Simulation summary

compound; symmetry; experiment; theory; formation energy [eV atom⁻¹]
hexagonal CuCl (copper(I) chloride); P6_3, #173; CuCl (F-43m): formation enthalpy = -137 kJ/mol (298 K); r2SCAN; -0.53
cubic Sr3AsCl3; Pm-3m, #221; -; HSEsol; -2.23
trigonal Sc9Ni2Te8; P-3m1, #164; -; r2SCAN; -1.18
orthorhombic Co3FeB; Cmcm, #63; -; PBE; -0.12